{"formula": "Pm-3m Ti₃AlN(100) on P4₂/mnm ZnSb₂O₆(100)", "xc": "r²SCAN+rVV10", "shortest nearest-neighbor distance across the interface [angstrom]": 1.79, "interfacial dipole [eV]": -2.12}
{"formula": "Pm-3m RuAl(100) on I-42m Cu2HgGeS4(110)", "xc": "r²SCAN+rVV10", "shortest nearest-neighbor distance across the interface [angstrom]": 2.21, "interfacial dipole [eV]": -0.905}
{"formula": "P6₃/mmc Ti₃Al(10-10) on F-43m GaSb(110)", "xc": "r²SCAN+rVV10", "shortest nearest-neighbor distance across the interface [angstrom]": 2.53, "interfacial dipole [eV]": -0.906}
{"formula": "P63/mmc Ti2AlC(0001) on P21/c Mg3P2O8(011)", "xc": "r²SCAN+rVV10", "shortest nearest-neighbor distance across the interface [angstrom]": 2.12, "interfacial dipole [eV]": 0.665}
{"formula": "I4/mmm In(001) on Cc Cu₂GeS₃(010)", "xc": "r²SCAN+rVV10", "shortest nearest-neighbor distance across the interface [angstrom]": 2.63, "interfacial dipole [eV]": -1.06}
{"formula": "Fm-3m Cu(110) on I-42m Cu₂CdGeTe₄(110)", "xc": "r²SCAN+rVV10", "shortest nearest-neighbor distance across the interface [angstrom]": 2.43, "interfacial dipole [eV]": -0.326}
{"formula": "P6₃/mmc Cr₂AlC(0001) on P6₃/mmc Co(0001)", "xc": "r²SCAN+rVV10", "shortest nearest-neighbor distance across the interface [angstrom]": 2.31}
{"formula": "P2₁/c MoO₂(100) on P-62m CaP(10-10), fit 2", "xc": "r²SCAN+rVV10", "shortest nearest-neighbor distance across the interface [angstrom]": 2.19, "interfacial dipole [eV]": 1.17}